TiN (titanium mononitride) in No. 225, ordered alloy formed by replacing 1 out of every 8 Ti atoms with Mo, neutral Ti7MoN8 cell of symmetry Fm-3m, in tension along [100], other stresses relaxed | r²SCAN | shortest Ti-N distance (among the unstrained crystal's neighbours, at the highest stress): 2.03 Å | longest Ti-N distance (among the unstrained crystal's neighbours, at the highest stress): 2.44 Å | shortest Mo-N distance (among the unstrained crystal's neighbours, at the highest stress): 2.12 Å | longest Mo-N distance (among the unstrained crystal's neighbours, at the highest stress): 2.46 Å